DFT results

DFT (r2SCAN) predicts that a film, in (001) orientation, of MoIrAl (thickness ≈ 11 Å, indexed as {10-10} in the underlying hexagonal cell, Ru substituted for the outermost Al) has a total magnetic moment per atom of 0.3 μB/atom.
GAM predicts that a sheet of MnPt3O8 (R-3m) (1 layer) (remark: not the ground state) has a total magnetic moment per atom of 0.2 μB/atom.
r²SCAN+D3(BJ)-ATM gives Zr2V2CuAg3Ga8 (Fmm2) a total magnetic moment per atom of 0.2 μB/atom.
DFT (PBEsol) gives BaGdO2 (C2/m) a total magnetic moment per atom of 1.7 μB/atom.
hybrid DFT (HSE06) gives Co3PdNi2 (P4/mmm) a total magnetic moment per atom of 1.3 μB/atom.
DFT (r2SCAN) predicts that TaTiFe (Imma) has a total magnetic moment per atom of 0.4 μB/atom.
DFT (PBEsol) gives the (10-10) surface of PdNi2 (P-3m1) (9.0 Å film) a total magnetic moment per atom of 0.6 μB/atom.
HISS gives the (10-11) face of hexagonal gadolinium oxysulfide (film thickness 11.8 Å) a total magnetic moment per atom of 2.8 μB/atom.
hybrid DFT (HSE06) predicts that a film, in (11-20) orientation, of SrIrNiZn (~8 Å thick, outermost Ir replaced by Ru) has a total magnetic moment per atom of 0.3 μB/atom.
DFT (PBEsol) gives the (010) surface of FeNb2O6 (C2/m) (3.7 Å film) a total magnetic moment per atom of 0.4 μB/atom.
DFT (PBEsol) gives the (101) face of Mn3B2 (P4/mbm) (film thickness 5.1 Å) a total magnetic moment per atom of 0.8 μB/atom.
DFT (r2SCAN) predicts that ferrous pyrophosphate (P2_1/c) has a total magnetic moment per atom of 0.7 μB/atom.